Calculated properties

We ran HSE06 on MnZnS2 (Cm) (+2% biaxial strain in the (010) plane, other dimensions held) and found that its theoretical bandgap is 3.1 eV.

We ran r²SCAN+D3(BJ) on BAlSb2 (P-4m2, tetragonal) (+1.2% uniaxial strain along [110]) (remark: doubtful: so small a gap may close between the k-points) and found that its theoretical bandgap is 0.0 eV.

When ThCr2Si2-type BaPd2As2 is calculated with PBEsol, the mean atomic volume is 21 Å³/atom.

We ran PET-OMAD-S (machine-learned potential) on Ag2In2Sb (Cm, monoclinic) and found that its mean atomic volume is 22 Å³/atom.

We ran PBEsol on HgZn2O3 (R3, rhombohedral) (+3.6% biaxial strain in the (0001) plane) and found that its lattice strain Δd/d_0 of the (0001) planes is -3.588 %.

We ran PBE on Sr2NbTiO6 (I4/m) and found that its heat of formation is -3.0 eV atom⁻¹.

We ran PBE on ZrN (P63/mmc, hexagonal) (remark: doubtful) and found that its Fermi velocity averaged over the Fermi surface is 4.663 10⁵ m/s.

When Fe2Ni2O (Cmmm, orthorhombic) (-1.5% uniaxial strain along [001]) is calculated with PBEsol, the distance from nickel to the furthest atom in its first coordination sphere is 1.914 Å and the average Poisson strain is 0.393 %.

We ran r2SCAN on L12 PtAu3 (-1% uniaxial strain along [111]) (remark: doubtful: the k-mesh, or the interpolation on it, may be too coarse) and found that its electronic DOS in a window of about ±0.2 eV centered on the Fermi energy is 0.426 states/eV per atom and its Fermi velocity averaged over the Fermi surface is 7.254 10⁵ m/s.

We ran PBE+D3(BJ) on SnPtS4 (C2/m, monoclinic) (+1.5% biaxial strain in the (001) plane) and found that its distance from sulfur to the furthest atom in its first coordination sphere is 2.578 Å and its lattice strain Δd/d_0 of the (001) planes is -0.616 %.

We ran r2SCAN on a 2D form of HfSnSSe3 (-1.5% biaxial strain in its plane) (remark: doubtful: the gap is so narrow that the bands may be crossed or inverted) and found that its theoretical minimum direct band gap is 0.971 eV.

When Mg2STe (P3m1, trigonal) (-2% biaxial strain in the (11-20) plane) is calculated with PBEsol, the mean atomic volume is 27 Å³/atom.

When ScB7N8 (Imm2, orthorhombic) is calculated with PBE+D3(BJ), the theoretical density is 2.541 g/cm³, the average nearest-neighbour interatomic distance is 1.497 Å, the a is 2.605 Å, the unit-cell edge length b is 24.95 Å, the lattice parameter c is 4.678 Å and the average distance from the Sc site to its 3 nearest neighbors is 1.744 Å.

We ran rev-vdW-DF2 on AlB3N2As2 (Pmm2, orthorhombic) (at 2 GPa) and found that its hole effective mass (harmonic mean over directions) is 0.277 m_0.

When K5AgS3 (P-62m, hexagonal) is calculated with r2SCAN, the theoretical minimum direct band gap is 1.572 eV.

When Sc2In2As3N (I4/mmm) is calculated with r2SCAN (remark: doubtful), the electronic DOS in a window of about ±0.2 eV centered on the Fermi energy is 0.136 states/eV per atom.